First-principles data

formula & space group & system & functional & remark & result \\
\hline
amorphous In-Ga-Zn oxide (In:Ga:Zn = 3:2:1) & - & O atom (bonded to 2 In, 1 Ga and 1 Zn; to 1 In, 1 Ga and 1 Zn without the defect; 3.47 Å from the defect) at interstitial H (charge +1; as a hydroxyl; nearest metals In at 2.5 Å, Zn at 2.5 Å, Zn at 2.8 Å, In at 2.9 Å and In at 3.0 Å) & DFT (r2SCAN) & not checked against measurements; a learned potential made the glass; without the cell's charged background, about 0.2 eV higher per unit of positive charge; with the core hole its sign may differ & initial-state O 1s core-level binding energy shift relative to the O average in the defect-free film 0.73 eV; initial-state oxygen 1s core-electron binding energy minus that of the same atom without the defect 0.34 eV \\
heavily doped CdTe (F-43m) with 3.12% substitution of Te by Sb ([Sb] = 4.5×10²⁰ cm⁻³) & - & regular array of uncharged dopant atoms, r2SCAN+rVV10-optimized cell of the undoped host, spin-orbit effects omitted & HSE06 on r²SCAN geometries & not checked against measurements; the mass is rough, as the band is strongly mixed & v$_{doped}$/v$_{undoped}$ (band velocity at the Fermi surface, supercell folding corrected) 1 \\
V_O–2F complex near the a-Al$_{2}$O$_{3}$/monolayer MoS$_{2}$ interface & - & at a depth of 1.5 Å in amorphous Al$_{2}$O$_{3}$ from interface 1 & HSE06+D3(BJ) & one site in one model; includes a wider rearrangement of the stack; a lower structure may be missing; not checked against measurements & passivation reaction energy (negative if exothermic) exchanging atoms with F$_{2}$ molecules at a Fermi level at mid-gap of monolayer MoS$_{2}$ -7.31 eV; passivation reaction energy (negative if exothermic) from 2 HF, releasing H2 (Fermi level at mid-gap of monolayer MoS2) -1.50 eV \\
Na_1 on clean AlN(10$\bar{1}$0) & - & - & transition-state theory on r²SCAN+rVV10 & this method missed its lab check on barriers; only a scale, as the barrier is under 3 kT & rate constant k$_{hop}$(25 °C) per path, easiest direction 4.6e+11 s⁻¹; rate constant k$_{hop}$(100 °C) per path, easiest direction 6.3e+11 s⁻¹; rate constant k$_{hop}$(250 °C) per path, easiest direction 9.1e+11 s⁻¹; rate constant k$_{hop}$(400 °C) per path, easiest direction 1.1e+12 s⁻¹ \\
Ag at the hcp Ru Σ7(0001) twist boundary & - & occupying Ru lattice sites, 0.75 solutes per nm² & PBEsol + Landauer transport & the same calculation in r2SCAN missed its lab check on pure metals' clean boundaries; may not be converged & additional specific resistance due to the solute 0.006 fΩ m²; ASR (area-specific resistance) 0.631 fΩ m²; 1 − T̄ (T̄ = mean electron transmission probability) 51.4 %; area-normalized Landauer conductance 0.8148 ×10¹⁵ S/m² \\
amorphous In-Ga-Zn oxide (In:Ga:Zn = 2:1:3) & - & O atom (bonded to 4 Zn; 2.80 Å from the defect) at an O vacancy (charge 0; the missing O was bonded to 1 In and 2 Zn; nearest metals Zn at 1.2 Å, In at 1.8 Å, Zn at 2.5 Å, Zn at 3.3 Å and Zn at 3.3 Å) & HSE06 on r²SCAN geometries & such values missed their lab check; a learned potential made the glass & ¹⁷O quadrupolar coupling constant C_Q 1.47 MHz \\
As_Sn in free-standing monolayer 1T-SnSe$_{2}$ & - & - & hybrid DFT (HSE06) & not checked against measurements & neutral-defect formation energy with μ_As from solid As and μ_Sn from α-Sn 1.67 eV \\
am-In$_{2}$O$_{3}$ & - & O atom (bonded to 4 In; to 3 In without the defect; 3.81 Å from the defect) at interstitial H (charge -1; as a hydroxyl; nearest metals In at 2.6 Å, In at 2.7 Å, In at 2.9 Å, In at 3.2 Å and In at 3.2 Å) & LAK on r²SCAN geometries & such values missed their lab check; a learned potential made the glass; metals trap two of the electrons, and in HSE06 such forms are almost never as stable as charge +1; includes a lasting rearrangement of the glass & ¹⁷O quadrupolar coupling constant C_Q 1.23 MHz \\
the gas-phase dissociation Cu(acac)(py)⁺ → Cu(acac)⁺ + pyridine & - & acac: acetylacetonato, py: pyridine & ωB97M-V//ωB97X-D3(BJ) & not checked against measurements; the double hybrid and the other functionals disagree & E$_{diss}$ at 0 K 2.72 eV \\
indium zinc oxide (amorphous, 1 In per 5 Zn) & - & O atom (bonded to 1 In and 3 Zn; 3.42 Å from the defect) at an O vacancy (charge +2; the missing O was bonded to 4 Zn; nearest metals Zn at 1.9 Å, Zn at 2.0 Å, Zn at 2.1 Å, Zn at 2.9 Å and Zn at 3.3 Å) & LAK on r²SCAN geometries & such values missed their lab check; a learned potential made the glass & ¹⁷O quadrupolar coupling constant C_Q 2.38 MHz \\
baddeleyite (zirconia) & - & platinum substituting for zirconium (Pt$_\text{Zr}$), total magnetization (μB): 0 for q = 0, 1 for q = -1 & DFT (r2SCAN) & one charge is never the lowest (negative U); from an extrapolated curve; such barriers missed their lab check, and real ones can be far lower & classical activation energy for electron capture at charge 0, from the CC diagram 0.02 eV \\
am-Ga$_{2}$O$_{3}$ & - & O atom (neighbours Ga at 1.81 Å (which has 4 O), Ga at 1.82 Å (4 O), Ga at 1.92 Å (3 O); 3.01 Å from the defect) at an O vacancy (charge 0; the missing O was bonded to 3 Ga; nearest metals Ga at 1.6 Å, Ga at 1.6 Å, Ga at 2.7 Å, Ga at 3.1 Å and Ga at 3.6 Å), broadened by 1 eV, energy scale aligned to the experimental peak of ZnO & r²SCAN with a full core hole & such values missed their lab check; a learned potential made the glass & O K-edge absorption threshold (taken at a cross-section of 0.25 Mb) 532.94 eV; centre of gravity of the oxygen K-edge X-ray absorption spectrum over 528–548 eV 539.04 eV; photon energy of the 1st of 2 absorption maxima at the oxygen K edge 536.1 eV; photon energy of O K-edge absorption peak 2 of 2 546.4 eV \\
wurtzite gallium nitride & - & iron–lithium complex (Fe$_\text{Ga}$–Li$_\text{Ga}$), charge 0, spin 5/2, about C1 symmetry, nucleus: Ga with 4 N at 1.93 to 1.95 Å, 4.51 Å from the atom with the most spin & PBEsol on HSE06 geometries & the ground state is unsure; may be spin-contaminated; not a gapped ground state in this method & C$_{Q}$(⁶⁹Ga) 10.5 MHz; ∫(ρ↑ − ρ↓) dV over the atom's Voronoi cell 0.000 electrons \\
indium zinc oxide (amorphous, 1 In per 2 Zn) & - & O atom (bonded to 1 In and 3 Zn at 1.89 to 2.28 Å), defect-free quenched configuration #4 & DFT (r2SCAN) & such values missed their lab check; a learned potential made the glass & ¹⁷O quadrupolar coupling constant C_Q 2.47 MHz; EFG asymmetry parameter η 0.35 \\
amorphous Ga-Zn oxide (Ga:Zn = 5:1) & - & O atom (bonded to 3 Ga at 1.83 to 1.89 Å) (the higher in coupling of 2 such), defect-free, quenched sample 6 & HSE06 on r²SCAN geometries & such values missed their lab check; a learned potential made the glass & ¹⁷O quadrupolar coupling constant C_Q 6.33 MHz \\
monoclinic hafnium oxide & - & hydrogen–oxygen complex (H$_\text{i}$–O$_\text{i}$), total spin moment of 1 μB in the -2 charge state and 0 μB in the -3 charge state, with a metastable structure in the -2 charge state & DD-r²SCAN & one charge is never the lowest (negative U); the pair isn't bound at some charges; the host also self-traps holes; from an extrapolated curve; such barriers missed their lab check, and real ones can be far lower & classical barrier for hole capture at charge state -3 (configuration-coordinate diagram) 0.80 eV \\
subsurface H interstitial in W(110) & - & least tightly bound of 6 adsorbed H per cell (10.5 per nm²), incorporated at its most favorable site 2.15 to 4.3 Å into the slab, with the others kept on the surface & BEEF-vdW on rescaled rev-vdW-DF2 geometries & the same calculation in rev-vdW-DF2 missed its lab check on pure metals & relative energy (on-surface hydrogen taken as zero) 1.63 eV \\
α-quartz SiO2 & P3221 & S on O's site next to a vacancy of Si, charge +1, spin 1/2, about C1 symmetry, nucleus: Si with 4 O at 1.59 to 1.64 Å, 2.99 Å from the atom with the most spin & r²SCAN on HSE06 geometries & this charge is never the stable one; the isotropic part lacks core polarization & isotropic ²⁹Si hyperfine parameter A$_{iso}$ 15.3 MHz; ²⁹Si anisotropic hyperfine parameter b (with A∥ = a + 2b) -1.57 MHz \\
a-InGaZnO$_{4}$ cooled at a rate of 3 × 10¹² K/s & - & Zn atom (neighbours O at 1.96, 2.00, 2.06 and 2.22 Å; H at 1.74 Å; nearest metal In at 2.86 Å; 1.74 Å from the defect) at an O vacancy with one H 2.4 Å away (charge -1; as H on metal; the missing O was bonded to 2 Ga and 1 Zn; the metals nearest to the vacant site are Zn at 1.4 Å, Ga at 1.4 Å, Ga at 2.0 Å, Zn at 3.4 Å and Zn at 3.7 Å) & HSE06 on r²SCAN geometries & such values missed their lab check; a learned potential made the glass; it may ionize in a larger cell; metals trap two of the electrons, and in HSE06 such forms are almost never as stable as charge +1 & zinc-67 quadrupolar coupling C_Q 32.8 MHz; EFG asymmetry parameter η 0.15 \\
clean C54 TiSi$_{2}$(001) surface & - & Mo atom (bonded to 5 Cl, and to 2 Si and 2 Ti of the surface) of intact adsorbed MoCl5, coverage = 0.64/nm2 & r²SCAN on r²SCAN+rVV10 geometries & the thin slab distorts; the surface is metastable, as it has a lower form; at best metastable, as a reacted form is lower & atoms-in-molecules (AIM) charge on Mo in the ground state 1.14 e; Q$_{Bader}$ of Mo (final state, incl. core-hole charge) 0.72 e; spin magnetic moment localised on the molybdenum site in the ground state (GS) 0.94 Bohr magnetons; spin magnetic moment localised on the molybdenum site with the core-level vacancy present 0.00 Bohr magnetons; Bader electrons gained by the adsorbate upon core-hole creation (overestimates the charge transfer) 1.26 \\
gaseous Rh(hfac) & - & name: (hexafluoroacetylacetonato)rhodium & G0W0@ωB97X-D3(BJ)//ωB97X-D3(BJ) & not checked against measurements; a ground state's spin is unsure & BE of occupied level 19 (levels counted from the highest, degeneracies grouped) 16.1 eV; BE of occupied level 20 (levels counted from the highest, degeneracies grouped) 16.9 eV; BE of occupied level 21 (levels counted from the highest, degeneracies grouped) 17.1 eV; BE of occupied level 22 (levels counted from the highest, degeneracies grouped) 18.1 eV; BE of occupied level 23 (levels counted from the highest, degeneracies grouped) 18.4 eV; BE of occupied level 24 (levels counted from the highest, degeneracies grouped) 20.3 eV \\
Hf$_{0.5}$Zr$_{0.5}$O$_{2}$ (polar orthorhombic, No. 29) doped with Mg and W on 6.25% and 6.25% of the cation sites respectively & - & stress-free, single Hf$_{14}$Zr$_{14}$Mg$_{2}$W$_{2}$O$_{64}$ special quasirandom structure, lowest-barrier path found without constraints for polarization reversal in 32 formula units & DFT-LDA & not checked against measurements & polarization reversal barrier 36.7 meV per formula unit \\
fluorinated wurtzite ZnO (10$\bar{1}$0) surface with an F coverage of 11.9 nm⁻² & - & ligand transfer F* + BCl3 → Cl* + BFCl2, which hands Cl to a top Zn atom (originally bonded to 4 F and 1 O; already with 1 Cl in place of as many F), 1.34 nm² surface cell & r²SCAN+rVV10 & this method missed its lab check on barriers; a barrierless path may exist; a more strongly bound state lies off this path; the saddle covers only part of the step; the surface is metastable, as it has a lower form & overall activation barrier including product desorption (maximum energy increase from any state to a subsequent one) 0.46 eV \\
Ni-site P at the (111) twin boundary in NiSi (MnP structure type) & - & ground-state solute position, one solute per 1.14 nm² of boundary & DFT (r2SCAN) & - & shortest P-Ni distance from the solute 2.24 Å; shortest P-Si distance from the solute 2.36 Å; q$_{Bader}$ of the P solute -0.97 e; site volume of the P solute from Voronoi tessellation 13.9 Å3 \\
titanium aluminum carbide Ti$_{2}$AlC & P6$_{3}$/mmc & gold diffusion via vacancies, substitutional on the Al site, paired with V_Al & optB86b-vdW on r²SCAN geometries & not checked against measurements; activation energies built on it missed their lab check & migration energy in the (001) plane 0.88 eV; E$_{saddle}$,max (solute hops) − E$_{min}$ (solute–vacancy pair) 0.28 eV \\
4H-SiC & P63mc & Mg on Si's site next to O on C's site, 4H polytype, charge +1, spin 1/2, on the hexagonal site of C and the quasi-cubic site of Si, about C1 symmetry, nucleus: O with 3 Si at 1.91 to 1.92 Å and 1 Mg at 2.09 Å, part of the defect, 3.49 Å from the atom with the most spin & DD-PBE0 on HSE06 geometries & - & ¹⁷O isotropic hyperfine coupling constant 1.46 MHz; ¹⁷O anisotropic HFCC A$_{aniso}$ (A∥ = A$_{iso}$ + 2A_aniso) -0.49 MHz; ¹⁷O nuclear quadrupole coupling e²Qq/h 4.67 MHz; ∫(ρ↑ − ρ↓) dV over the atom's Voronoi cell 0.002 electrons \\
amorphous Ga-Zn oxide (Ga:Zn = 1:2) & - & 10 non-hydroxyl O atoms (those within 4 Å of the defect) at interstitial H (charge -1; as a hydroxyl; nearest metals Ga at 2.5 Å, Zn at 2.6 Å, Ga at 2.7 Å, Zn at 2.7 Å and Zn at 2.7 Å) & DFT (r2SCAN) & not checked against measurements; a learned potential made the glass; metals trap two of the electrons, and in HSE06 such forms are almost never as stable as charge +1; without the cell's charged background, about 0.2 eV higher per unit of positive charge & site-averaged initial-state O 1s CLBE shift relative to the same sites without the defect -0.07 eV \\
amorphous In-Ga-Zn-O (In:Ga:Zn = 1:1:4) & - & O atom (bonded to 1 In, 1 Ga and 2 Zn; 3.27 Å from the defect) at an O vacancy with one H 3.4 Å away (charge -1; as H on metal; the missing O was bonded to 1 Ga and 2 Zn; the metals nearest to the vacant site are Zn at 1.6 Å, Zn at 1.7 Å, Zn at 2.1 Å, Zn at 2.2 Å and Zn at 3.3 Å) & DFT (r2SCAN) & such values missed their lab check; a learned potential made the glass; it may ionize in a larger cell; metals trap two of the electrons, and in HSE06 such forms are almost never as stable as charge +1; includes a lasting rearrangement of the glass; the sign means little, as η is near 1 & ¹⁷O quadrupolar coupling constant C_Q -3.25 MHz; EFG asymmetry parameter η 0.93 \\
the gas-phase insertion ScCp2Cl + SiF2 → Sc(SiClF2)Cp2 & - & - & ωB97X-D3(BJ) & - & first reactant's reacting Sc–Cl bond length 2.37 Å; Sc–Cl Mayer bond order in the first reactant (reacting bond) 1.00; Hirshfeld partial charge on the Sc atom of the first reactant 0.44 e \\
rock salt AlN with As on 2.08% of the anion sites & - & stress-free, Al48N47As cell & r²SCAN+rVV10 & - & volume per cation site 16.82 Å3 \\
amorphous In-Ga-Zn oxide (In:Ga:Zn = 5:1:3) & - & O atom (bonded to 3 In and 1 Zn; 3.12 Å from the defect) at an O vacancy holding one H (charge +1; as H on metal; the missing O was bonded to 2 In and 2 Zn; nearest metals Zn at 1.8 Å, In at 2.2 Å, In at 2.2 Å, Zn at 2.9 Å and Zn at 3.5 Å) & DFT (r2SCAN) & such values missed their lab check; a learned potential made the glass & ¹⁷O quadrupolar coupling constant C_Q -1.61 MHz; EFG asymmetry parameter η 0.47 \\
nickel monoaluminide & Pm$\bar{3}$m & He bound to the Al vacancy & DFT (r2SCAN) & not checked against measurements; the lone vacancy reconstructs, with one Ni atom moved from its own site to a site of Al & log₁₀ c$_{v}$ for 50% He trapping at 100 °C (c$_{v}$ in vacancies per host atom) -40.4; log₁₀ c$_{v}$ for 50% He trapping at 400 °C (c$_{v}$ in vacancies per host atom) -22.1; log₁₀ c$_{v}$ for 50% He trapping at 800 °C (c$_{v}$ in vacancies per host atom) -13.6 \\